When the reaction SiHN(C(CH3)(NCH(CH3)2))(CH(CH3)2)* → SiN(C(CH3)(NCH(CH3)2))(CH(CH3)2)* + H* on Ni/Si-terminated NiSi(111) is calculated with RPBE//rev-vdW-DF2 (remark: not checked against measurements; the surface itself rearranges), the reaction energy E_rxn, non-interacting separate adsorbates is -0.89 eV.